- HfSSe (C2/m), sheet, 3 layers: LDA computed band gap 0.41 eV